rhombohedral perovskite BiAlO3, Pd dopant on an Al site, 1 in every 8 substituted by r²SCAN → total magnetic moment per cell 1 μB, maximum local spin moment 0.614 μB
indium gallium arsenide InGaAs2 (No. 123) by rSCAN → N(E) within ~0.4 eV of EF 0.479 states/eV per atom
Ni6Au2Sn4BiSb (No. 1) by HSE → ΔHf -0.16 eV atom⁻¹
intermetallic Ag6Al (No. 148) by MVS → N(E) within ~0.4 eV of EF 0.271 states/eV per atom
RbLi2AcBiSb (No. 12) by HSE → ρ_calc 5.541 g/cm³, mean NN distance 3.068 Å, unit cell dimension a 20.96 Å, lattice constant b 4.870 Å, length of lattice vector c 8.430 Å, lattice angle β of the conventional cell 113.7 deg
titanium molybdenum silicide TiMoSi (No. 62) by r²SCAN → N(E) within ~0.4 eV of EF 0.474 states/eV per atom
lanthanum yttrium antimonide LaY5Sb6 (No. 12), (0 1 0) face, t_film = 19.6 Å by r²SCAN → mean NN distance 3.079 Å, slab thickness between the outermost nuclei 18.09 Å, minimum interatomic distance 2.984 Å
Yb2CN2O2 (No. 164), Si dopant on a C site, 1 in every 4 substituted by SevenNet-l3i5 (machine-learned potential) → substitution energy 2.43 eV
Ti4TaNb3C8 (C2/m), neutral Ti vacancy (site 1 of 2), 48-atom cell, from the pure elements by HSE (remark: doubtful: it includes the strain energy of another functional's geometry) → formation energy E_f 7.02 eV
barium aluminum niobium oxide Ba2AlNbO6 (No. 123), neutral Nb vacancy, pure-element reservoirs, 40-atom supercell by MACE-MPA-0 (machine-learned potential) → formation energy E_f 12.48 eV
calcium indium nitride CaInN, thin film exposing the (100) face, thickness ≈ 11 Å, indices referred to the ordered cell, Ag substituted for the outermost In by HISS → E_vac − EF 3.56 eV
intermetallic MnFeAl(1 0 0) (No. 129), t_film = 7.0 Å by rev-vdW-DF2 → E_vac − EF 4.03 eV
intermetallic LaPtGa2Al4 (No. 123) by GGA-PBEsol → N(E) within ~0.4 eV of EF 0.217 states/eV per atom
MgLa2GeO6 (R-3), Al substituting for Ge, 1 in 4 by BLYP → total magnetic moment per cell 0.946 μB, maximum local spin moment 0.062 μB
intermetallic Mg2FeCo3 (No. 166) by rev-vdW-DF2 → N(E) within ~0.4 eV of EF 1.115 states/eV per atom, spin polarization near the Fermi level -48.68 %, maximum local spin moment 2.315 μB
intermetallic NbPtNi4 (No. 216) by r²SCAN → N(E) within ~0.4 eV of EF 0.830 states/eV per atom